Calculated properties

The Bi(Sn) defect in Al₂SnTe (I4̄2d) (site fraction 1/8) was studied in hybrid DFT (HSE06), where its calculated widest gap near the Fermi level equals 1.338 eV and its calculated gap between filled and empty levels equals 0.000 eV. The neutral V(Ir) defect in MgIrAgIn (F4̄3m) (32-atom supercell, elemental reference states) was studied in PET-OMat-S (machine-learned potential), where its formation energy equals 0.46 eV. The neutral Sn(Ca) defect in CaLaInSn (F4̄3m) (calculated in a cell of 32 atoms) was studied in hybrid DFT (HSE06), where its density of states within about 0.4 eV of the Fermi level equals 0.516 states/eV per atom. Within MACE-MPA-0 (machine-learned potential), Mg₂Ni₃In (P6₃/mmc) is found to have a lowest optical phonon at the zone centre (negative if imaginary) of 65.26 cm⁻¹. Within PET-OMat-S (machine-learned potential), a (112̄0)-oriented surface of SrCuSb (P6₃/mmc) (film thickness 8.9 Å) is found to have a surface energy of 0.72 J/m². Within PBEsol+DMFT, MnWIr₆ (P6̄m2) (remark: not the ground state) is found to have a calculated band gap of 0.00 eV. The Cl(O) defect (site 3 of 3) in LiLaC₂O₆ (C2/c) (site fraction 1/24) was studied in SOGGA, where its calculated gap between filled and empty levels equals 1.305 eV. Within DFT (r2SCAN), the neutral V(P) defect (next to 3 Cu) in Sr₂CoCuP₂ (P6̄m2) (24-atom supercell, elemental reference states) is found to have a formation energy of 3.53 eV. Within DFT (r2SCAN), Mg₂Pb₃GeSn₂Se₈ (C2/m) is found to have a mean distance from Pb to its 6 nearest neighbours of 3.001 Å and a mean distance from Ge to its 6 nearest neighbours of 2.863 Å. Within r2SCAN+D3(BJ), a (010)-oriented surface of BaMgAl₂Si (Imm2) (film thickness 9.2 Å) is found to have a calculated band gap of 0.00 eV. Within HISS, a (001)-oriented surface of SiGe (P4₁22) (hydrogen-terminated film, 9.7 Å thick) is found to have a calculated smallest direct gap of 2.166 eV. Within optB86b-vdW, Ta₆Ir₅Ru₃Al₂ (I4mm) (remark: doubtful: it includes the strain energy of another functional's geometry) is found to have an energy of mixing from Ta3Ru4Al and Ta3Ir4Al in the P4/mmm structure of 32.10 meV/atom. Within hybrid DFT (HSE06), Mo3Pt5 (Cmmm) is found to have a density of states within about 0.4 eV of the Fermi level of 0.783 states/eV per atom. Within hybrid DFT (HSE06), Ba₃Cu₂Fe₂O₅Se₂ (Fmmm) (remark: not the ground state) is found to have a density of states within about 0.4 eV of the Fermi level of 0.044 states/eV per atom, a spin polarisation near the Fermi level of -76.94 % and a largest spin moment on one atom of 4.060 μB. Experimentally, ZnTe (cubic, F-43m) has a density of 5.67 g/cm³ (single crystal). ZnTe (P1̄) was studied in DFT (PBEsol), where its lattice constant a equals 4.276 Å, its lattice constant b equals 8.164 Å, its lattice constant c equals 8.165 Å, its density equals 4.829 g/cm³, its mean distance to the nearest neighbour equals 2.590 Å and its mean distance from Zn to its 4 nearest neighbours equals 2.642 Å. Ga₅Sb₃Se₃ (Pmm2) was studied in mTASK (remark: doubtful), where its electron effective mass equals 0.22 electron masses. Within DFT (r2SCAN), a (100)-oriented surface of Cu₅Ge (C2/m) (film thickness 3.8 Å) (remark: doubtful) is found to have a work function of 4.12 eV. Within HSE12s, Al₅As₂Sb₃ (Cm) is found to have a calculated band gap of 1.63 eV. Within DFT (LDA), Br substituting for Te in La3Te2S (P-3m1) (1 in 8) is found to have a density of states within about 0.4 eV of the Fermi level of 0.703 states/eV per atom. Within r2SCAN+rVV10, a (112̄0)-oriented surface of TlMnSbI₆ (P312) (film thickness 11.3 Å) is found to have a largest spin moment on one atom of 4.593 μB. Measurements on KIO3 (P1) find a formation enthalpy of -501.4 kJ/mol (298 K). KIO₃ (Pmn2₁) was studied in SevenNet-0 (machine-learned potential), where its formation energy equals -1.03 eV per atom. Within DFT (PBEsol), the neutral V(Br) defect in TlGeSbBr₆ (P312) (calculated in a cell of 27 atoms) is found to have a net spin moment of the cell of 1 μB and a largest spin moment on one atom of 0.348 μB. Within optB88-vdW, the neutral V(Ti) defect in Ti₂TaB₆ (P3̄1m) (calculated in a cell of 54 atoms) is found to have a density of states within about 0.4 eV of the Fermi level of 0.189 states/eV per atom. The Cu(Au) defect (11-fold site) in Au₂Zn₃Sn₂ (P6₃/mmc) (site fraction 1/12) was studied in hybrid DFT (HSE06), where its substitution energy equals 0.46 eV.